Simulation summary

| Compound | Case | Method | Mean length of the stretching bonds [Å] |
|---|---|---|---|
| hydroxylated (101) face of α-cristobalite SiO2 with 4.9 OH nm⁻² present as single silanols | band of the O-H stretch of weakly hydrogen-bonded OH bonded to Si (the higher in wavenumber of 2 such; 2 modes per cell) at the reacting site before the step O-H* + BCl3 → O-BCl2* + HCl, cell covering 1.6 square nanometres | DFT-PBEsol | 0.979 |